rev-vdW-DF2 run on Ir(111) with adsorbed H₂ finished: zero-point energy change on adsorption (ΔZPE) = 0.02 eV, sum of net atomic Bader charges over the adsorbate = -0.01 e, work function shift on adsorption at 1 adsorbate per 1.03 nm² = -0.03 eV, wavenumber of the stiffest harmonic adsorbate mode = 4254 1/cm
rev-vdW-DF2 run on WI3 adsorbed on W(110) (remark: a bond is so stretched that an adsorbate may be little more than its pieces; some starts fell apart, so it may be short-lived) finished: zero-point energy change on adsorption (ΔZPE) = 0.02 eV, sum of net atomic Bader charges over the adsorbate = -0.89 e, work function shift on adsorption at 1 adsorbate per 1.14 nm² = -0.08 eV, wavenumber of the stiffest harmonic adsorbate mode = 219 1/cm
rev-vdW-DF2 run on C₂H₆ adsorbed on Al-terminated theta-CuAl₂(001) finished: zero-point energy change on adsorption (ΔZPE) = 0.01 eV, sum of net atomic Bader charges over the adsorbate = -0.05 e, work function shift on adsorption at 1 adsorbate per 1.46 nm² = -0.06 eV, wavenumber of the stiffest harmonic adsorbate mode = 3008 1/cm
rev-vdW-DF2 run on Ti(N(CH3)2)3Cp adsorbed on Si-terminated TiSi(210) (axes b < c < a) finished: zero-point energy change on adsorption (ΔZPE) = 0.01 eV, sum of net atomic Bader charges over the adsorbate = -0.07 e, work function shift on adsorption at 1 adsorbate per 1.95 nm² = -0.58 eV, wavenumber of the stiffest harmonic adsorbate mode = 3147 1/cm
rev-vdW-DF2 run on CO on Si-terminated C54-TiSi₂(111) finished: zero-point energy change on adsorption (ΔZPE) = 0.07 eV, sum of net atomic Bader charges over the adsorbate = -0.44 e, work function shift on adsorption at 1 adsorbate per 1.36 nm² = 0.15 eV, wavenumber of the stiffest harmonic adsorbate mode = 1894 1/cm
rev-vdW-DF2 run on SiCl2F2 adsorbed on Si-terminated CoSi2(111) finished: zero-point energy change on adsorption (ΔZPE) = 0.02 eV, sum of net atomic Bader charges over the adsorbate = -0.04 e, work function shift on adsorption at 1 adsorbate per 1.12 nm² = 0.04 eV, wavenumber of the stiffest harmonic adsorbate mode = 943 1/cm
rev-vdW-DF2 run on AlFI₂ surface species on an Al₃Ti(110) slab with aluminum termination finished: zero-point energy change on adsorption (ΔZPE) = 0.01 eV, sum of net atomic Bader charges over the adsorbate = -1.22 e, work function shift on adsorption at 1 adsorbate per 1.4 nm² = 0.32 eV, wavenumber of the stiffest harmonic adsorbate mode = 446 1/cm
rev-vdW-DF2 run on SiI2 adsorbed on Si-terminated tetragonal MoSi2(112) (remark: a pose with a barely broken bond is lower; some starts fell apart, so it may be short-lived) finished: zero-point energy change on adsorption (ΔZPE) = 0.04 eV, sum of net atomic Bader charges over the adsorbate = -0.23 e, work function shift on adsorption at 1 adsorbate per 1.24 nm² = 0.32 eV, wavenumber of the stiffest harmonic adsorbate mode = 376 1/cm
rev-vdW-DF2 run on c-CH₂CH₂CH₂CHCH on CoAl(110) with mixed Al/Co termination finished: zero-point energy change on adsorption (ΔZPE) = -0.03 eV, sum of net atomic Bader charges over the adsorbate = -0.58 e, work function shift on adsorption at 1 adsorbate per 0.91 nm² = -0.84 eV, wavenumber of the stiffest harmonic adsorbate mode = 2996 1/cm
rev-vdW-DF2 run on MoO₂/β-Mo₂N(001) (mixed Mo/N termination) finished: zero-point energy change on adsorption (ΔZPE) = 0.05 eV, sum of net atomic Bader charges over the adsorbate = -1.00 e, work function shift on adsorption at 1 adsorbate per 1.08 nm² = 0.39 eV, wavenumber of the stiffest harmonic adsorbate mode = 703 1/cm
rev-vdW-DF2 run on SiF₃I adsorbed at the (011) face of PtSi with Si termination (axis convention b < a < c) finished: zero-point energy change on adsorption (ΔZPE) = 0.02 eV, sum of net atomic Bader charges over the adsorbate = -0.03 e, work function shift on adsorption at 1 adsorbate per 1.58 nm² = -0.02 eV, wavenumber of the stiffest harmonic adsorbate mode = 945 1/cm
rev-vdW-DF2 run on Co(0001) with adsorbed CHCOH finished: zero-point energy change on adsorption (ΔZPE) = 0.06 eV, sum of net atomic Bader charges over the adsorbate = -0.67 e, work function shift on adsorption at 1 adsorbate per 0.85 nm² = -0.21 eV, wavenumber of the stiffest harmonic adsorbate mode = 3559 1/cm
rev-vdW-DF2 run on Ru(0001) with adsorbed CH₃CH(CH₃)CH₂CH(CH₃)CH₃ finished: zero-point energy change on adsorption (ΔZPE) = -0.08 eV, sum of net atomic Bader charges over the adsorbate = 0.00 e, work function shift on adsorption at 1 adsorbate per 1.02 nm² = -0.82 eV, wavenumber of the stiffest harmonic adsorbate mode = 3043 1/cm
rev-vdW-DF2 run on CO₂ adsorbed on the Al/Sc-terminated Al₃Sc(111) surface finished: zero-point energy change on adsorption (ΔZPE) = -0.01 eV, sum of net atomic Bader charges over the adsorbate = -2.17 e, work function shift on adsorption at 1 adsorbate per 1.16 nm² = 0.09 eV, wavenumber of the stiffest harmonic adsorbate mode = 1086 1/cm
rev-vdW-DF2 run on CH₃C(CH₂)CH₃ surface species on a Mo₃Si(110) slab with silicon termination finished: zero-point energy change on adsorption (ΔZPE) = 0.02 eV, sum of net atomic Bader charges over the adsorbate = 0.02 e, work function shift on adsorption at 1 adsorbate per 1.35 nm² = -0.53 eV, wavenumber of the stiffest harmonic adsorbate mode = 3128 1/cm
rev-vdW-DF2 run on Mo(110) with adsorbed (CH₃)₃CNH₂ finished: zero-point energy change on adsorption (ΔZPE) = 0.02 eV, sum of net atomic Bader charges over the adsorbate = 0.00 e, work function shift on adsorption at 1 adsorbate per 1.12 nm² = -1.09 eV, wavenumber of the stiffest harmonic adsorbate mode = 3338 1/cm
rev-vdW-DF2 run on Ni(111) with adsorbed CH₃NH₂ finished: zero-point energy change on adsorption (ΔZPE) = 0.08 eV, sum of net atomic Bader charges over the adsorbate = 0.13 e, work function shift on adsorption at 1 adsorbate per 0.85 nm² = -1.18 eV, wavenumber of the stiffest harmonic adsorbate mode = 3381 1/cm
rev-vdW-DF2 run on c-C(CH₂CH₃)(SiI₃)CHCHCHCH on NiSi(111) with mixed Ni/Si termination finished: zero-point energy change on adsorption (ΔZPE) = 0 eV, sum of net atomic Bader charges over the adsorbate = -1.94 e, work function shift on adsorption at 1 adsorbate per 1.54 nm² = 0.13 eV, wavenumber of the stiffest harmonic adsorbate mode = 3040 1/cm
rev-vdW-DF2 run on HiPr-amd adsorbed on Co/Si-terminated CoSi(100), HiPr-amd: N,N'-diisopropylacetamidine finished: zero-point energy change on adsorption (ΔZPE) = 0.02 eV, sum of net atomic Bader charges over the adsorbate = -0.67 e, work function shift on adsorption at 1 adsorbate per 1.56 nm² = -1.07 eV, wavenumber of the stiffest harmonic adsorbate mode = 3325 1/cm
rev-vdW-DF2 run on cyclo-[CH(SiCl₃)CHCHCHCH] on Si-terminated NbSi₂(10-12) finished: zero-point energy change on adsorption (ΔZPE) = 0.02 eV, sum of net atomic Bader charges over the adsorbate = -1.27 e, work function shift on adsorption at 1 adsorbate per 1.53 nm² = -0.16 eV, wavenumber of the stiffest harmonic adsorbate mode = 3112 1/cm
rev-vdW-DF2 run on AlH2(CH3CH(CH3)O) adsorbed on Al-terminated γ-TiAl(110) (remark: some starts fell apart, so it may be short-lived) finished: zero-point energy change on adsorption (ΔZPE) = 0.05 eV, sum of net atomic Bader charges over the adsorbate = -1.02 e, work function shift on adsorption at 1 adsorbate per 1.37 nm² = -0.20 eV, wavenumber of the stiffest harmonic adsorbate mode = 3019 1/cm
rev-vdW-DF2 run on SiH₃Cl adsorbed on Si-terminated t-WSi₂(112) finished: zero-point energy change on adsorption (ΔZPE) = 0.02 eV, sum of net atomic Bader charges over the adsorbate = -0.02 e, work function shift on adsorption at 1 adsorbate per 1.24 nm² = -0.17 eV, wavenumber of the stiffest harmonic adsorbate mode = 2195 1/cm
rev-vdW-DF2 run on HCl adsorbed on Si-terminated TaSi2(10-12) finished: zero-point energy change on adsorption (ΔZPE) = 0.02 eV, sum of net atomic Bader charges over the adsorbate = -0.08 e, work function shift on adsorption at 1 adsorbate per 1.53 nm² = 0.23 eV, wavenumber of the stiffest harmonic adsorbate mode = 2523 1/cm
rev-vdW-DF2 run on ZrF4 adsorbed on Si-terminated ZrSi2(021) (axes c < a < b) finished: zero-point energy change on adsorption (ΔZPE) = 0.02 eV, sum of net atomic Bader charges over the adsorbate = -0.60 e, work function shift on adsorption at 1 adsorbate per 0.92 nm² = 0.60 eV, wavenumber of the stiffest harmonic adsorbate mode = 638 1/cm